BaAs2 in P21/m by GGA-PBEsol -> mass density 5.745 g/cm^3, average nearest-neighbor distance 2.766 Å, a-axis length 4.874 Å, cell length b 3.945 Å, unit cell dimension c 8.754 Å, interaxial angle β in the conventional cell 99.54 °
MnHfN2 in P3m1 by r²SCAN (remark: doubtful: a missing or small moment may come from starting with too little spin, or none) -> mass density 9.939 g/cm^3, average nearest-neighbor distance 1.932 Å, a-axis length 3.165 Å, unit cell dimension c 5.036 Å, average distance from the Mn site to its 4 nearest neighbors 1.928 Å
Ta2Au in Fmmm by r²SCAN -> mass density 17.62 g/cm^3, average nearest-neighbor distance 2.820 Å, a-axis length 3.660 Å, cell length b 4.290 Å, unit cell dimension c 13.41 Å, average distance from the Au site to its 12 nearest neighbors 2.936 Å
InGa3Al2Sb6 in Cm by r²SCAN -> mass density 5.102 g/cm^3, average nearest-neighbor distance 2.671 Å, a-axis length 22.86 Å, cell length b 4.399 Å, unit cell dimension c 7.610 Å, interaxial angle β in the conventional cell 109.4 °